{"formula": "Si4GeSn3", "sg": "Cm", "case": "germanium-site bismuth (Bi_Ge), 1 in 4", "xc": "rVV10", "remark": "doubtful: it includes the strain energy of another functional's geometry", "energy of substitution [eV]": 0.91}